DFT results

## V6C5 (P3112), (10-10) surface, ending in V2C3 (out of V4C4) over 2 V and, on the other side, ending in V2C (out of V4C4) over V2C5
r2SCAN results
surface energy averaged over both terminations: 3.28 J/m^2
average tensile surface stress (τ_11 + τ_22)/2: 1.4 N/m

## Bi1 Pb3 Pt1 (No. 136), (210) slab, top layer Bi, then half a layer of Pb, Pt and Pb and, on the other side, top layer 2 Pb, then Bi, half a layer of Pb, Bi, Pt, Pt and 2 Pb
r²SCAN+rVV10 results
surface energy averaged over both terminations: 0.54 J/m^2
average tensile surface stress (τ_11 + τ_22)/2: 0.8 N/m

## Ba1 Co4 P4 Sc1 (No. 123), (100) slab, top layer ScCo₂P₂, then BaCo₂P₂ and, on the other side, top layer BaCo₂P₂, then ScCo₂P₂
r2SCAN results
surface energy averaged over both terminations: 1.56 J/m^2
average tensile surface stress (τ_11 + τ_22)/2: 0.5 N/m

## TmNi₂B₂C (thulium nickel borocarbide) (No. 139), (001) slab, top layer TmC, then B and, on the other side, top layer B, then 2 Ni
r2SCAN results
surface energy averaged over both terminations: 2.11 J/m^2
average tensile surface stress (τ_11 + τ_22)/2: 0.5 N/m

## P12 Ru4 Y1 (No. 204), (110) slab, top layer 2 P, then Ru₂P₂ and, on the other side, top layer P, then 2 P
r2SCAN results
surface energy averaged over both terminations: 1.56 J/m^2
average tensile surface stress (τ_11 + τ_22)/2: -0.3 N/m

## Ir4 La5 Sn10 (No. 127), (110) slab, top layer 2 Sn, then 2 La and, on the other side, top layer La, then 4 Sn
r2SCAN results
surface energy averaged over both terminations: 1.15 J/m^2
average tensile surface stress (τ_11 + τ_22)/2: 1.8 N/m

## In5 La1 Pd1 (No. 123), (100) slab, top layer LaPdIn₂, then 3 In and, on the other side, top layer 3 In, then LaPdIn₂
r2SCAN results
surface energy averaged over both terminations: 0.77 J/m^2
average tensile surface stress (τ_11 + τ_22)/2: 1.3 N/m

## ZnMn2F6 (P42/mnm), (001) surface, ending in ZnF2 over MnF2 and, on the other side, ending in MnF2 over MnF2
r²SCAN+U results
surface energy averaged over both terminations: 0.76 J/m^2
empty surface state depth below E_C: 0.33 eV
average tensile surface stress (τ_11 + τ_22)/2: 0.3 N/m

## TaMo3B2C2 (Amm2), (011) surface, ending in B over B and Ta and, on the other side, ending in Mo over C, Mo and Mo
r2SCAN results
surface energy averaged over both terminations: 3.49 J/m^2
average tensile surface stress (τ_11 + τ_22)/2: 1.3 N/m

## Ba1 Ge3 Ir1 (No. 107), (001) slab, top layer Ba, then Ge and, on the other side, top layer Ir, then 2 Ge
r2SCAN results
surface energy averaged over both terminations: 1.19 J/m^2
average tensile surface stress (τ_11 + τ_22)/2: 0.6 N/m

## Ag1 Au2 Cu1 Mg2 Sc2 (No. 115), (101) slab, top layer half a layer of CuAg, then 2 Sc and, on the other side, top layer half a layer of CuAg, then 2 Mg
r2SCAN results
surface energy averaged over both terminations: 1.26 J/m^2
average tensile surface stress (τ_11 + τ_22)/2: 1.3 N/m

## CsCl-type YMg, (111) slab, top layer Mg, then Y and, on the other side, top layer Y, then Mg
r2SCAN results
surface energy averaged over both terminations: 1.20 J/m^2
average tensile surface stress (τ_11 + τ_22)/2: 0.4 N/m

## Al4 C2 S1 Se1 (No. 82), (101) slab, top layer half a layer of Se, then Al
r2SCAN results
surface energy averaged over both terminations: 1.63 J/m^2
average tensile surface stress (τ_11 + τ_22)/2: 0.4 N/m

## In₃SbTe₂ (IST) (No. 71), (011) slab, top layer Te, then In and Sb and, on the other side, top layer In, then Te, In and Sb
r²SCAN+rVV10 results
surface energy averaged over both terminations: 0.54 J/m^2
average tensile surface stress (τ_11 + τ_22)/2: 0.8 N/m

## ordered Mg₀.₂₅Cd₀.₇₅S (No. 215), (210) slab, top layer half a layer of Cd, then half a layer of S, Mg (out of MgCd) and 2 S and, on the other side, top layer Cd (out of MgCd), then half a layer of S, half a layer of Cd and 2 S
r²SCAN+rVV10 results
surface energy averaged over both terminations: 0.75 J/m^2
average tensile surface stress (τ_11 + τ_22)/2: 0.0 N/m

## Al2 C3 Hf5 (No. 166), (0001) slab, top layer Hf, then C and, on the other side, top layer Al, then Hf and C
r2SCAN results
surface energy averaged over both terminations: 2.10 J/m^2
average tensile surface stress (τ_11 + τ_22)/2: 2.6 N/m

## Ta6Co16Si7 (Fm-3m), (110) surface, ending in 2 Co over 2 Ta and, on the other side, ending in Ta2Co8Si3 over 2 Co
r2SCAN results
surface energy averaged over both terminations: 2.64 J/m^2
average tensile surface stress (τ_11 + τ_22)/2: 2.3 N/m

## As1 Ga1 Pd5 (No. 123), (001) slab, top layer As, then 2 Pd and, on the other side, top layer 2 Pd, then PdGa
r2SCAN results
surface energy averaged over both terminations: 1.47 J/m^2
average tensile surface stress (τ_11 + τ_22)/2: 1.1 N/m

## Ba1 Ge2 Ni4 Sr1 (No. 187), (101̄1) slab, top layer Ni, then Ni and Sr and, on the other side, top layer Ge, then Ni
r2SCAN results
surface energy averaged over both terminations: 1.24 J/m^2
average tensile surface stress (τ_11 + τ_22)/2: 0.6 N/m

## B3 Ba4 Ca1 N6 (No. 229), (110) slab, top layer Ba₂CaBN₂, then 2 N and, on the other side, top layer 2 N, then Ba₂B₂
r2SCAN results
surface energy averaged over both terminations: 0.44 J/m^2
average tensile surface stress (τ_11 + τ_22)/2: 0.2 N/m

## Ti1 W3 (No. 71), (001) slab, top layer W, then W and, on the other side, top layer TiW, then W
r2SCAN results
surface energy averaged over both terminations: 3.18 J/m^2
average tensile surface stress (τ_11 + τ_22)/2: 3.9 N/m

## Ba4 Bi3 O10 (No. 139), (103) slab, top layer BiO, then O and BiO and, on the other side, top layer O, then Ba
r2SCAN results
surface energy averaged over both terminations: 0.58 J/m^2
average tensile surface stress (τ_11 + τ_22)/2: 1.2 N/m

## L12 ZrIr3 (Pm-3m), (110) surface, ending in ZrIr over 2 Ir and, on the other side, ending in 2 Ir over ZrIr
r2SCAN results
surface energy averaged over both terminations: 2.89 J/m^2
average tensile surface stress (τ_11 + τ_22)/2: 2.1 N/m

## Ga12 Pd1 Y4 (No. 229), (111) slab, top layer Pd, then 3 Ga and, on the other side, top layer 3 Ga, then Y₄Ga₆
r2SCAN results
surface energy averaged over both terminations: 1.14 J/m^2
average tensile surface stress (τ_11 + τ_22)/2: 2.1 N/m